Simulation summary

In the lab, O2Si (amorphous) shows a band gap of 8.9 eV (approximate).
Task: estimate the r²SCAN result for O₂Si (space group P2₁/c).
Answer: calculated band gap 6.20 eV

Q: What does PBEsol give for CCo₂ (space group P-31m) (lattice fixed to that of Co₂N)?
A: The calculated band gap is 0.00 eV.